Formula & Symmetry & Theory & Normalized first moment of the occupied Te 5p projected density of states about the VBM [eV] \\
\hline
KLiHfTe3 & P21/m & r2SCAN+rVV10 & -2.13 \\